MgLa2Co2 [Immm] by GGA-PBEsol -> lowest optical phonon at the zone centre (negative if imaginary) 82.49 cm⁻¹